DFT results

NbCo₄Ni (No. 216) by r2SCAN meta-GGA => rigidity modulus 77.9 GPa, Young modulus 207 GPa, ν 0.33, mass density 8.94 g/cm3, hydrostatic bulk modulus 203 GPa, universal anisotropy index (5G_V/G_R + K_V/K_R − 6) 0.08
C7H14N2O4 (P-1) by r2SCAN+rVV10 => rigidity modulus 6.0 GPa, Young modulus 16.1 GPa, ν 0.34, mass density 1.42 g/cm3, hydrostatic bulk modulus 15.0 GPa, universal anisotropy index (5G_V/G_R + K_V/K_R − 6) 1.8
Sc₂Ni₉Al (No. 123) by r2SCAN meta-GGA => rigidity modulus 84.7 GPa, Young modulus 218 GPa, ν 0.29, mass density 7.50 g/cm3, hydrostatic bulk modulus 173 GPa, universal anisotropy index (5G_V/G_R + K_V/K_R − 6) 0.72
Y₄SnTe₃ (No. 139) by r2SCAN+rVV10 => rigidity modulus 37.2 GPa, Young modulus 93.8 GPa, ν 0.26, mass density 6.08 g/cm3, hydrostatic bulk modulus 64.8 GPa, universal anisotropy index (5G_V/G_R + K_V/K_R − 6) 1.8
Al₂TiBr₈ (No. 58) by r2SCAN+U+rVV10 => rigidity modulus 6.2 GPa, Young modulus 15.7 GPa, ν 0.27, mass density 3.66 g/cm3, hydrostatic bulk modulus 9.9 GPa, universal anisotropy index (5G_V/G_R + K_V/K_R − 6) 2.8
MnNi₅ (No. 65) by r2SCAN meta-GGA => rigidity modulus 100 GPa, Young modulus 257 GPa, ν 0.28, mass density 8.80 g/cm3, hydrostatic bulk modulus 197 GPa, universal anisotropy index (5G_V/G_R + K_V/K_R − 6) 1.0
YInTeO6 (P312) by r2SCAN meta-GGA => rigidity modulus 69.7 GPa, Young modulus 181 GPa, ν 0.30, mass density 5.98 g/cm3, hydrostatic bulk modulus 142 GPa, universal anisotropy index (5G_V/G_R + K_V/K_R − 6) 0.38
Ca7Ni4Sn13 (P4/m) by r2SCAN meta-GGA => rigidity modulus 32.8 GPa, Young modulus 83.6 GPa, ν 0.27, mass density 5.93 g/cm3, hydrostatic bulk modulus 61.3 GPa, universal anisotropy index (5G_V/G_R + K_V/K_R − 6) 0.10
BaEuMgSb2 (Cmc21) by r2SCAN+rVV10 => rigidity modulus 23.4 GPa, Young modulus 57.7 GPa, ν 0.23, mass density 5.43 g/cm3, hydrostatic bulk modulus 34.0 GPa, universal anisotropy index (5G_V/G_R + K_V/K_R − 6) 0.72
HfNbSb (No. 62) by r2SCAN meta-GGA => rigidity modulus 67.5 GPa, Young modulus 176 GPa, ν 0.30, mass density 10.6 g/cm3, hydrostatic bulk modulus 148 GPa, universal anisotropy index (5G_V/G_R + K_V/K_R − 6) 0.74
TiNiAl (No. 189) by r2SCAN meta-GGA => rigidity modulus 77.0 GPa, Young modulus 199 GPa, ν 0.29, mass density 5.33 g/cm3, hydrostatic bulk modulus 156 GPa, universal anisotropy index (5G_V/G_R + K_V/K_R − 6) 1.5
BaSr2Zn4 (Immm) by r2SCAN meta-GGA => rigidity modulus 8.2 GPa, Young modulus 22.5 GPa, ν 0.36, mass density 4.52 g/cm3, hydrostatic bulk modulus 27.2 GPa, universal anisotropy index (5G_V/G_R + K_V/K_R − 6) 0.46